DFT results

At the PBEsol level, the rock-salt silver monochloride(1 1 0) surface (space group Fm-3m) (3.9 Å slab) shows a mean distance to the nearest neighbour of 2.533 Å, a distance between the film's outermost nuclei of 2.261 Å and a shortest distance between two atoms of 2.533 Å.
At the PBEsol level, the (100) surface of TiGeSi (space group C2/c) (10.6 Å film) shows a mean distance to the nearest neighbour of 2.547 Å, a distance between the film's outermost nuclei of 8.680 Å and a shortest distance between two atoms of 2.520 Å.
At the PBE level, the ordered Cd0.2Hg0.8Te(1 0 0) surface (space group I-4m2) (4.7 Å slab) shows a mean distance to the nearest neighbour of 2.793 Å, a distance between the film's outermost nuclei of 2.925 Å and a shortest distance between two atoms of 2.790 Å.
At the PBEsol level, the (100) surface of MgHg3ZnTe5 (space group Imm2) (9.1 Å film) shows a mean distance to the nearest neighbour of 2.718 Å, a distance between the film's outermost nuclei of 7.529 Å and a shortest distance between two atoms of 2.592 Å.
At the PBE level, a (0 1 0)-oriented surface of PdAuSn8 intermetallic (space group C222) (11.8 Å slab) shows a mean distance to the nearest neighbour of 2.810 Å, a distance between the film's outermost nuclei of 8.685 Å and a shortest distance between two atoms of 2.770 Å.
According to PBE, the ZrGeSi(0 1 0) surface (space group Fdd2) (11.4 Å slab) has a mean distance to the nearest neighbour of 2.639 Å, a distance between the film's outermost nuclei of 9.175 Å and a shortest distance between two atoms of 2.535 Å.
According to PBE, the β-TaNO(0 1 0) surface (7.6 Å slab) has a mean distance to the nearest neighbour of 1.976 Å, a distance between the film's outermost nuclei of 6.540 Å and a shortest distance between two atoms of 1.901 Å.
According to r²SCAN, the (11-20) surface of In2GaTe2Se (space group P3m1) (6.3 Å film) has a mean distance to the nearest neighbour of 2.762 Å, a distance between the film's outermost nuclei of 4.927 Å and a shortest distance between two atoms of 2.549 Å.
According to PBE+D3(BJ), a two-dimensional structure of ZrCeO2S2 (space group R3m) (1 layer thick) has a mean distance to the nearest neighbour of 2.368 Å, a height between the outermost atoms of 5.981 Å and a lattice constant a of 3.775 Å.
At the PBEsol level, a (1 0 1)-oriented surface of Bi2O2Se (bismuth oxyselenide) (space group I4/mmm) (7.4 Å slab) shows a mean distance to the nearest neighbour of 2.309 Å, a distance between the film's outermost nuclei of 5.792 Å and a shortest distance between two atoms of 2.152 Å.
At the PBEsol level, the (11-20) surface of YScAlN3 (space group P3m1) (9.5 Å film) shows a mean distance to the nearest neighbour of 2.045 Å, a distance between the film's outermost nuclei of 8.591 Å and a shortest distance between two atoms of 1.874 Å.
At the r²SCAN level, a (0001)-oriented surface of SnO2 (tin(IV) oxide) (space group P3_221) (12.5 Å slab) shows a mean distance to the nearest neighbour of 1.952 Å, a distance between the film's outermost nuclei of 9.762 Å and a shortest distance between two atoms of 1.916 Å.